{"compound": "MnFe3Co", "space_group": "Cmmm", "method": "DFT (r2SCAN)", "density of states within about 0.2 eV of the Fermi energy [states/eV per atom]": 0.532, "spin polarization near the Fermi level [%]": -49.78, "largest local spin magnetic moment μ_spin [μB]": 3.542}
{"compound": "Pt2Ag3", "space_group": "P4_2/m, tetragonal", "method": "vdW-DF3-opt1", "density of states within about 0.2 eV of the Fermi energy [states/eV per atom]": 0.502}
{"compound": "BaCu2Si", "space_group": "Pmmn", "system": "(100) surface, 4.2 Å film", "method": "GAM", "density of states within about 0.2 eV of the Fermi energy [states/eV per atom]": 0.626}
{"compound": "BaZnAl3", "space_group": "I-4m2", "system": "(100) surface, 11.2 Å film", "method": "r²SCAN+SOC", "density of states within about 0.2 eV of the Fermi energy [states/eV per atom]": 0.471}
{"compound": "SrY4Se5", "space_group": "C2/m, monoclinic", "method": "rVV10", "density of states within about 0.2 eV of the Fermi energy [states/eV per atom]": 0.426}
{"compound": "ordered Ta0.625Nb0.375", "space_group": "P4/mmm, tetragonal", "method": "DFT (PBEsol)", "density of states within about 0.2 eV of the Fermi energy [states/eV per atom]": 1.437, "Voigt–Reuss–Hill shear modulus [GPa]": 60.68, "Hill-averaged Young's modulus [GPa]": 165.2, "elastic stiffness coefficient c11 [GPa]": 285.0, "elastic stiffness coefficient c12 [GPa]": 151.0, "elastic stiffness coefficient c13 [GPa]": 156.2}
{"compound": "Sc2GaSn3 (001)", "space_group": "I4_1/amd, tetragonal", "system": "22.6 Å thin film", "method": "hybrid DFT (HSE06)", "density of states within about 0.2 eV of the Fermi energy [states/eV per atom]": 0.435}
{"compound": "Pd6Au5Ag (001)", "space_group": "P2/m, monoclinic", "system": "20.6 Å thin film", "method": "optPBE-vdW", "density of states within about 0.2 eV of the Fermi energy [states/eV per atom]": 0.682}
{"compound": "TiNiSb", "space_group": "F-43m", "system": "(110) surface, 10.4 Å film", "method": "vdW-DF-C09", "density of states within about 0.2 eV of the Fermi energy [states/eV per atom]": 0.666}
{"compound": "Mg3NiIn3Ge2 (10-10)", "space_group": "P-62m, hexagonal", "system": "12.5 Å thin film", "method": "DFT (LDA)", "density of states within about 0.2 eV of the Fermi energy [states/eV per atom]": 0.343}
{"compound": "Zr2Nb2C3 (001)", "space_group": "C2/m, monoclinic", "system": "10.7 Å thin film", "method": "MS-PBEl", "density of states within about 0.2 eV of the Fermi energy [states/eV per atom]": 0.597}
{"compound": "RhPt2Al3 (110)", "space_group": "P4/mmm, tetragonal", "system": "10.3 Å thin film", "method": "v2-sregTM", "density of states within about 0.2 eV of the Fermi energy [states/eV per atom]": 0.312}
{"compound": "VCr2Mn", "space_group": "F-43m", "method": "DFT (r2SCAN)", "remark": "doubtful", "density of states within about 0.2 eV of the Fermi energy [states/eV per atom]": 0.210, "mean Fermi speed [10⁵ m/s]": 3.771, "largest local spin magnetic moment μ_spin [μB]": 2.873}
{"compound": "Mn3P", "space_group": "Cmcm", "system": "(001) surface, 5.2 Å film", "method": "r²SCAN+rVV10", "remark": "not the ground state", "density of states within about 0.2 eV of the Fermi energy [states/eV per atom]": 0.566, "spin polarization near the Fermi level [%]": -20.95, "largest local spin magnetic moment μ_spin [μB]": 3.995}
{"compound": "Hf2Nb2Zn (110)", "space_group": "I4/mmm, tetragonal", "system": "9.4 Å thin film", "method": "DFT (r2SCAN)", "density of states within about 0.2 eV of the Fermi energy [states/eV per atom]": 0.964}
{"compound": "MgY2Ag (110)", "space_group": "P4/mmm, tetragonal", "system": "7.8 Å thin film", "method": "DFT (PBEsol)", "density of states within about 0.2 eV of the Fermi energy [states/eV per atom]": 1.303}
{"compound": "SrLa4Pt4", "space_group": "I4/m", "system": "(100) surface, 14.3 Å film", "method": "hybrid DFT (HSE06)", "density of states within about 0.2 eV of the Fermi energy [states/eV per atom]": 0.529}
{"compound": "RhPtPd2Ga2 (110)", "space_group": "Pmc2_1, orthorhombic", "system": "7.2 Å thin film", "method": "DFT (PBEsol)", "density of states within about 0.2 eV of the Fermi energy [states/eV per atom]": 0.599}
{"compound": "RuNi2Al3 (101)", "space_group": "P4/mmm, tetragonal", "system": "11.2 Å thin film", "method": "rMS-RPBEl", "density of states within about 0.2 eV of the Fermi energy [states/eV per atom]": 0.529}
{"compound": "MgAgZn2 (100)", "space_group": "I-4m2, tetragonal", "system": "4.1 Å thin film", "method": "HISS", "remark": "doubtful", "density of states within about 0.2 eV of the Fermi energy [states/eV per atom]": 0.269}
{"compound": "W6Mo", "space_group": "I4/mmm", "system": "(100) surface, 7.9 Å film", "method": "hybrid DFT (HSE06)", "remark": "doubtful: the cells may differ in a second way, such as a distortion that only some of them made, so their differences needn't come from the stated change", "density of states within about 0.2 eV of the Fermi energy [states/eV per atom]": 0.792}
{"compound": "PdNi2Sn4 (110)", "space_group": "C2/m, monoclinic", "system": "7.8 Å thin film", "method": "hybrid DFT (HSE06)", "density of states within about 0.2 eV of the Fermi energy [states/eV per atom]": 0.444}
{"compound": "barium disilicide", "space_group": "C2/m, monoclinic", "method": "hybrid DFT (HSE06)", "density of states within about 0.2 eV of the Fermi energy [states/eV per atom]": 0.276}
{"compound": "Nb2IrPd", "system": "slab cut parallel to the (110) plane, approximately 8 Å thick, with Ti on the outermost Nb sites", "method": "hybrid DFT (HSE06)", "density of states within about 0.2 eV of the Fermi energy [states/eV per atom]": 0.598}